Compound  Case  Method  Remark  Quadrupole coupling C_Q of ¹⁷O [MHz]
amorphous ternary oxide containing indium and gallium in a mole ratio of 2 to 1  O atom (bonded to 2 In and 2 Ga at 1.95 to 2.31 Å), no defects, quench #5  HSE06 on r²SCAN geometries  such values missed their lab check; a learned potential made the glass  3.13
amorphous ternary oxide containing indium and gallium in a mole ratio of 1 to 2  O atom (bonded to 1 In and 2 Ga; 2.82 Å from the defect) at interstitial H (charge -1; as H on metal; nearest metals Ga at 1.6 Å, In at 2.5 Å, Ga at 2.7 Å, Ga at 2.8 Å and In at 3.5 Å)  HSE06 on r²SCAN geometries  such values missed their lab check; a learned potential made the glass; usually not the lowest form at this charge; includes a lasting rearrangement of the glass  5.31
amorphous oxide with a metal composition of In:Ga:Zn = 3:2:1  O atom (bonded to 2 In and 1 Ga at 1.88 to 2.15 Å), no defects, quench #5  HSE06 on r²SCAN geometries  such values missed their lab check; a learned potential made the glass  5.89
amorphous In-Zn oxide (In:Zn = 2:1)  O atom (bonded to 4 In; to 4 In and 1 Zn without the defect; 3.13 Å from the defect) at interstitial H (charge -1; as H on metal; nearest metals In at 1.8 Å, Zn at 2.2 Å, Zn at 2.5 Å, In at 2.7 Å and In at 3.0 Å)  HSE06 on r²SCAN geometries  such values missed their lab check; a learned potential made the glass; usually not the lowest form at this charge; includes a lasting rearrangement of the glass; the sign means little, as η is near 1  1.85